crystal & space group & system & functional & remark & result \\
\hline
clean 2×1-reconstructed Si(001) surface & - & band of the wag of SiH2 bonded to C and Ge (mixed with the rock of CH3 bonded to Si; one mode per cell) at the reacting site after the step SiH3CH3(g) → SiH2CH3* + H* (at neighbouring atoms of two dimers in one row (bare Ge and bare Ge)), 2.4 nm² surface cell & r2SCAN+rVV10 & the product may have lower forms & harmonic wavenumber 667 cm-1; harmonic wavenumber with D in place of H 491 cm-1 \\
low-cristobalite SiO$_2$(101) (single-silanol coverage: 4.9 nm⁻²) & - & band of the N-H stretch of NH bonded to Hf and N (one mode per cell) at the reacting site after the step O-HfCl3* + N2H4 → O-HfCl2(NHNH2)* + HCl (earlier: HfCl4 binds at O-H and loses Cl as HCl), 1.6 nm² surface cell & r2SCAN+rVV10 & such values missed their lab check in r2SCAN+rVV10; the product may have lower forms & harmonic wavenumber 3485 cm-1; anharmonic wavenumber (Morse estimate) 3319 cm-1; harmonic wavenumber with D in place of H 2554 cm-1 \\
β-silicon nitride & P6$_3$/m, #176 & interstitial H, charge +1, C3 symmetry, local vibrational mode: the highest of 3, mainly a stretch of N-H & r2SCAN & rough, as the stretch pulls hard on its neighbours & harmonic wavenumber 2438 cm-1; harmonic wavenumber (D in place of the defect's H) 1792 cm-1; harmonic wavenumber (¹⁵N in place of ¹⁴N at an N 1.08 Å from the defect's H) 2433 cm-1 \\